DFT results

Formula & Space group & System & expt. & Functional & Remark & Result \\
\hline
CaNi4Si6 & I-42m & (001) surface, 8.4 Å film & - & DFT (r2SCAN) & - & work function φ 4.54 eV \\
MgTe & P42/mnm & (100) surface, 7.8 Å film & bulk MgTe (phase not stated): band gap 3.49 eV & HSEsol & - & calculated energy band gap 3.49 eV \\
C2N4TaZr5 & P-6m2 & neutral nitrogen vacancy (V_{N}) (6-fold site), 48-atom cell, from the pure elements & - & PET-OMAD-S (machine-learned potential) & - & defect formation enthalpy ΔHf 3.30 eV \\
KNaO6Ta2 & Fm-3m & strontium at the potassium position (Sr_{K}), 1 in 4 & - & DFT (r2SCAN) & doubtful & energy of substitution -2.04 eV \\